Calculated properties

TaAu<sub>5</sub> (space group No. 189) | DFT (PBEsol) | cell volume per atom 17 Å³/atom
ordered Hf<sub>0.5</sub>Ti<sub>0.5</sub>Ge<sub>2</sub> (space group No. 38), (010) surface plane, film 7.4 angstroms in thickness | DFT (PBEsol) | density of electronic states g(E) within roughly 0.2 eV on either side of the Fermi level 0.743 states/eV per atom
TaNb<sub>2</sub>WP<sub>4</sub> (space group No. 25) | hybrid DFT (HSE06) | density of electronic states g(E) within roughly 0.4 eV on either side of the Fermi level 0.275 states/eV per atom
Ca<sub>2</sub>AlGaO<sub>5</sub> (space group No. 1) | DFT (r2SCAN) (remark: doubtful) | harmonic average of the effective mass of holes over crystal directions 1.318 mₑ
CoNi<sub>2</sub>Zn (space group No. 166), (11-20) surface plane, film 3.8 angstroms in thickness | hybrid DFT (HSE06) (remark: doubtful: the run may have ended in a false, metastable or unconverged electronic or spin state) | density of electronic states g(E) within roughly 0.2 eV on either side of the Fermi level 0.137 states/eV per atom | spin polarization around the Fermi energy 70.79 % | largest local magnetic moment (spin contribution) 2.192 μ_B
Tl<sub>3</sub>BO<sub>3</sub> (thallium(I) orthoborate) (space group No. 176), neutral oxygen-site vacancy (VO), relative to the pure elements, supercell of 28 atoms | DFT (PBEsol) | defect formation enthalpy ΔH<sub>f</sub> 4.7 eV
V<sub>2</sub>MoMn (space group No. 216), (110) surface plane, film 6.2 angstroms in thickness | DFT (r2SCAN) | average nearest-neighbor distance ⟨d<sub>NN</sub>⟩ 2.495 Å | film thickness measured between the outermost atomic centers 4.191 Å | minimum interatomic distance 2.417 Å
Cs<sub>4</sub>RhO<sub>4</sub> (space group No. 87), (100) surface plane, film 17.2 angstroms in thickness | DFT (r2SCAN) (remark: not the ground state) | largest local magnetic moment (spin contribution) 1.475 μ_B